DFT results

the reaction OCHNCH(O)CO* → OCHNCHCO* + O* on Cu(111)
functional: harmonic transition-state theory on r2SCAN+rVV10//rev-vdW-DF2
remark: the same calculation in rev-vdW-DF2 missed its lab check on barriers
200 °C forward rate constant, log10(k/s⁻¹): 4.6
300 °C forward rate constant, log10(k/s⁻¹): 6.0
400 °C forward rate constant, log10(k/s⁻¹): 6.9
log10 of the reverse rate constant in s⁻¹ at 300 °C, per site at unit coverages: 6.9

reaction BH3* + Cl* → BH2* + HCl* on the Mo(321) surface
functional: harmonic transition-state theory on r2SCAN+rVV10//rev-vdW-DF2
remark: the same calculation in rev-vdW-DF2 missed its lab check on barriers; the barrier may be too low, as DFT didn't follow the whole path
log₁₀(k1/s⁻¹), forward step, per site with θ = 1 for each adsorbed reactant, T = 200 °C: -18.1
log₁₀(k1/s⁻¹), forward step, per site with θ = 1 for each adsorbed reactant, T = 300 °C: -12.3
log₁₀(k1/s⁻¹), forward step, per site with θ = 1 for each adsorbed reactant, T = 400 °C: -8.2
log10 of the reverse rate constant in s⁻¹ at 300 °C, per site at unit coverages: 6.5

the reaction CHNH* → HCN* + H* on Ni/Si-terminated NiSi(010) (axes b < a < c)
functional: harmonic transition-state theory on RPBE//rev-vdW-DF2
200 °C forward rate constant, log10(k/s⁻¹): 1.5
300 °C forward rate constant, log10(k/s⁻¹): 3.5
400 °C forward rate constant, log10(k/s⁻¹): 4.9
log10 of the reverse rate constant in s⁻¹ at 300 °C, per site at unit coverages: 4.2

H–P bond cleavage in adsorbed PH, leaving H* and P*, on tetragonal MoSi2(112) with Si termination
functional: harmonic transition-state theory on RPBE//rev-vdW-DF2
remark: the surface itself rearranges; the barrier may be too low, as DFT didn't follow the whole path
200 °C forward rate constant, log10(k/s⁻¹): 11.5
300 °C forward rate constant, log10(k/s⁻¹): 11.7
400 °C forward rate constant, log10(k/s⁻¹): 11.9
log10 of the reverse rate constant in s⁻¹ at 300 °C, per site at unit coverages: 4.8

the reaction CH2CHCH2* → CH2CHCH* + H* on Ir(111)
functional: harmonic transition-state theory on r2SCAN+rVV10//rev-vdW-DF2
remark: the same calculation in rev-vdW-DF2 missed its lab check on barriers
200 °C forward rate constant, log10(k/s⁻¹): 9.0
300 °C forward rate constant, log10(k/s⁻¹): 9.6
400 °C forward rate constant, log10(k/s⁻¹): 10.0
log10 of the reverse rate constant in s⁻¹ at 300 °C, per site at unit coverages: 7.4

reaction Al(CH3CH(CH2)CH3)I2* → AlI2* + CH3CH(CH2)CH3* on Al-terminated θ-CuAl2(001)
functional: harmonic transition-state theory on RPBE//rev-vdW-DF2
200 °C forward rate constant, log10(k/s⁻¹): 1.9
300 °C forward rate constant, log10(k/s⁻¹): 3.7
400 °C forward rate constant, log10(k/s⁻¹): 5.0
log10 of the reverse rate constant in s⁻¹ at 300 °C, per site at unit coverages: 4.2
reactive sticking coefficient at 300 °C (log10): -6.6

H atom transfer from adsorbed CH3CH2CH3 to the Si-terminated Mo3Si(110) surface, leaving CH3CH2CH2*
functional: harmonic transition-state theory on optB88-vdW//rev-vdW-DF2
remark: the same calculation in rev-vdW-DF2 missed its lab check on barriers; the barrier may be too low, as DFT didn't follow the whole path
200 °C forward rate constant, log10(k/s⁻¹): 0.3
300 °C forward rate constant, log10(k/s⁻¹): 2.2
400 °C forward rate constant, log10(k/s⁻¹): 3.6
log10 of the reverse rate constant in s⁻¹ at 300 °C, per site at unit coverages: 5.4
reactive sticking coefficient at 300 °C (log10): -9.5

surface reaction CH3N(CH)CH_ads → CH3NCH_ads + CH_ads over Ni(111)
functional: harmonic transition-state theory on optB88-vdW//rev-vdW-DF2
remark: the same calculation in rev-vdW-DF2 missed its lab check on barriers
200 °C forward rate constant, log10(k/s⁻¹): 6.6
300 °C forward rate constant, log10(k/s⁻¹): 7.6
400 °C forward rate constant, log10(k/s⁻¹): 8.4
log10 of the reverse rate constant in s⁻¹ at 300 °C, per site at unit coverages: 2.8

the reaction CH3N(CH3)CH2CHN(CH2)CH2* → CH2CHN(CH2)CH2* + N(CH3)2* on Si-terminated NiSi2(111)
functional: harmonic transition-state theory on r2SCAN+rVV10//rev-vdW-DF2
remark: the same calculation in rev-vdW-DF2 missed its lab check on barriers
200 °C forward rate constant, log10(k/s⁻¹): 2.9
300 °C forward rate constant, log10(k/s⁻¹): 4.6
400 °C forward rate constant, log10(k/s⁻¹): 5.8
log10 of the reverse rate constant in s⁻¹ at 300 °C, per site at unit coverages: -5.1

the reaction cyclo[CH(SiI)CHCHCHCH]* → cyclo[CH(Si)CHCHCHCH]* + I* on Ni-terminated δ-Ni2Si(100) (axes b < a < c)
functional: harmonic transition-state theory on r2SCAN+rVV10//rev-vdW-DF2
remark: the same calculation in rev-vdW-DF2 missed its lab check on barriers
200 °C forward rate constant, log10(k/s⁻¹): 10.1
300 °C forward rate constant, log10(k/s⁻¹): 10.5
400 °C forward rate constant, log10(k/s⁻¹): 10.8
log10 of the reverse rate constant in s⁻¹ at 300 °C, per site at unit coverages: 1.9

bond scission of adsorbed Zn(C2H5)F that gives Zn(C2H5)* and F* on tungsten (110)
functional: harmonic transition-state theory on RPBE//rev-vdW-DF2
remark: an adsorbate has partly split; no saddle, as the path falls straight to the products
200 °C forward rate constant, log10(k/s⁻¹): 11.9
300 °C forward rate constant, log10(k/s⁻¹): 12.0
400 °C forward rate constant, log10(k/s⁻¹): 12.0

splitting of Co(PF3)3* into Co(PF3)2* + PF3* on the mixed cobalt/silicon-terminated CoSi(100) surface
functional: harmonic transition-state theory on r2SCAN+rVV10//rev-vdW-DF2
remark: the same calculation in rev-vdW-DF2 missed its lab check on barriers; no saddle, as the path falls straight to the products; the slab's lower magnetic state isn't used
200 °C forward rate constant, log10(k/s⁻¹): 9.7
300 °C forward rate constant, log10(k/s⁻¹): 10.2
400 °C forward rate constant, log10(k/s⁻¹): 10.6

the reaction Ir(cyclo[CH2CH2CHCHCH2CHCHCH])* → Ir* + cyclo[CH2CH2CHCHCH2CHCHCH]* on Al/Ir-terminated IrAl(110)
functional: harmonic transition-state theory on optB88-vdW//rev-vdW-DF2
remark: the same calculation in rev-vdW-DF2 missed its lab check on barriers
200 °C forward rate constant, log10(k/s⁻¹): -12.2
300 °C forward rate constant, log10(k/s⁻¹): -7.7
400 °C forward rate constant, log10(k/s⁻¹): -4.5
log10 of the reverse rate constant in s⁻¹ at 300 °C, per site at unit coverages: 3.8

the reaction Rh(acac)(cod)* → Rh(CH3C(O)CHC(CH2)O)(cod)* + H* on Rh(111) precovered with 3.8 NH per nm², 1.57 nm² cell, acac: acetylacetonate, cod: 1,5-cyclooctadiene
functional: harmonic transition-state theory on rev-vdW-DF2
remark: this method missed its lab check on clean surfaces' barriers; the barrier may be too high, as the path starts above the reactants' lowest state; may be too fast, as any rise to the separated fragments isn't counted
200 °C forward rate constant, log10(k/s⁻¹): 6.4
300 °C forward rate constant, log10(k/s⁻¹): 7.6
400 °C forward rate constant, log10(k/s⁻¹): 8.4

bond scission of adsorbed CH3C(C)C(C)CH2 that gives CH3C(C)C(C)CH* and H* on ruthenium (10-11)
functional: harmonic transition-state theory on RPBE//rev-vdW-DF2
200 °C forward rate constant, log10(k/s⁻¹): 6.3
300 °C forward rate constant, log10(k/s⁻¹): 7.5
400 °C forward rate constant, log10(k/s⁻¹): 8.4
log10 of the reverse rate constant in s⁻¹ at 300 °C, per site at unit coverages: 7.2

the reaction SiBrCH3* → CH3* + SiBr* on Si-terminated tetragonal WSi2(112)
functional: harmonic transition-state theory on r2SCAN+rVV10//rev-vdW-DF2
remark: the same calculation in rev-vdW-DF2 missed its lab check on barriers; a much lower path may exist
200 °C forward rate constant, log10(k/s⁻¹): -1.7
300 °C forward rate constant, log10(k/s⁻¹): 0.8
400 °C forward rate constant, log10(k/s⁻¹): 2.5
log10 of the reverse rate constant in s⁻¹ at 300 °C, per site at unit coverages: -0.9

Ti(NH)F2* + H* → Ti(NH)F* + HF* on TiN(100) (N/Ti termination)
functional: harmonic transition-state theory on r2SCAN+rVV10//rev-vdW-DF2
remark: the same calculation in rev-vdW-DF2 missed its lab check on barriers; freeing the products takes more than this barrier; a reactant or product has no intact minimum
log₁₀(k1/s⁻¹), forward step, per site with θ = 1 for each adsorbed reactant, T = 200 °C: -9.4
log₁₀(k1/s⁻¹), forward step, per site with θ = 1 for each adsorbed reactant, T = 300 °C: -5.5
log₁₀(k1/s⁻¹), forward step, per site with θ = 1 for each adsorbed reactant, T = 400 °C: -2.8

fragmentation of the cyclic adsorbate C(CH2CH3)(SiI3)CHCHCHCH into ethyl-Cp and SiI3 adspecies on the silicon-terminated (111) facet of CoSi2
functional: harmonic transition-state theory on r2SCAN+rVV10//rev-vdW-DF2
remark: the same calculation in rev-vdW-DF2 missed its lab check on barriers
200 °C forward rate constant, log10(k/s⁻¹): 4.3
300 °C forward rate constant, log10(k/s⁻¹): 5.7
400 °C forward rate constant, log10(k/s⁻¹): 6.7
log10 of the reverse rate constant in s⁻¹ at 300 °C, per site at unit coverages: -9.9
reactive sticking coefficient at 300 °C (log10): -6.0

CH3NCCH2* dissociation to CH3N* + CH2C* over the Ru/Si-terminated CsCl-type RuSi(110) slab
functional: harmonic transition-state theory on optB88-vdW//rev-vdW-DF2
remark: the same calculation in rev-vdW-DF2 missed its lab check on barriers
200 °C forward rate constant, log10(k/s⁻¹): 4.3
300 °C forward rate constant, log10(k/s⁻¹): 6.0
400 °C forward rate constant, log10(k/s⁻¹): 7.2
log10 of the reverse rate constant in s⁻¹ at 300 °C, per site at unit coverages: 1.2
reactive sticking coefficient at 300 °C (log10): 0.0

the reaction Nb(CH3)Cl2* → Nb(CH3)Cl* + Cl* on Si-terminated NbSi2(10-12)
functional: harmonic transition-state theory on RPBE//rev-vdW-DF2
remark: the surface itself rearranges
200 °C forward rate constant, log10(k/s⁻¹): 8.2
300 °C forward rate constant, log10(k/s⁻¹): 9.1
400 °C forward rate constant, log10(k/s⁻¹): 9.7

reaction TiCpCl3* → Ti(cyclo[CCHCHCHCH])Cl3* + H* on Si-terminated C54-TiSi2(111) precovered with 8.8 Cl per nm², simulation cell of 1.36 nm² in the surface plane
functional: harmonic transition-state theory on RPBE//rev-vdW-DF2
remark: the surface itself rearranges; the layer rearranges into a lower form than its reference; the barrier may be too high, as the path starts above the reactants' lowest state; counts from the reactant's rearranged layer; the top may be too high, as its layer is in a higher form than the reactant's; the search may have missed a lower arrangement of the layer; may include a further rebuilding of the surface; may be too fast, as any rise to the separated fragments isn't counted; the reactant is unbound in this method, so this means little
200 °C forward rate constant, log10(k/s⁻¹): -24.0
300 °C forward rate constant, log10(k/s⁻¹): -17.6
400 °C forward rate constant, log10(k/s⁻¹): -13.2

Al(N(CH3)2)Br* → Al(N(CH3)2)* + Br* on Al-terminated Al3Ta(110)
functional: harmonic transition-state theory on r2SCAN+rVV10//rev-vdW-DF2
remark: the same calculation in rev-vdW-DF2 missed its lab check on barriers
200 °C forward rate constant, log10(k/s⁻¹): 4.1
300 °C forward rate constant, log10(k/s⁻¹): 5.8
400 °C forward rate constant, log10(k/s⁻¹): 6.8
log10 of the reverse rate constant in s⁻¹ at 300 °C, per site at unit coverages: 13.1

CCN* dissociation into CN* and C* on the Si-terminated TaSi2(10-12) surface
functional: harmonic transition-state theory on RPBE//rev-vdW-DF2
remark: the surface itself rearranges
200 °C forward rate constant, log10(k/s⁻¹): -1.2
300 °C forward rate constant, log10(k/s⁻¹): 1.3
400 °C forward rate constant, log10(k/s⁻¹): 3.0
log10 of the reverse rate constant in s⁻¹ at 300 °C, per site at unit coverages: 7.4

breakdown of H2 already adsorbed on mixed aluminum/scandium-terminated Al3Sc(111) into 2 adsorbed hydrogen atoms
functional: harmonic transition-state theory on rev-vdW-DF2
remark: this method missed its lab check on barriers; DFT didn't follow the whole path
200 °C forward rate constant, log10(k/s⁻¹): 8.2
300 °C forward rate constant, log10(k/s⁻¹): 8.9
400 °C forward rate constant, log10(k/s⁻¹): 9.3
log10 of the reverse rate constant in s⁻¹ at 300 °C, per site at unit coverages: 4.3
reactive sticking coefficient at 300 °C (log10): -3.2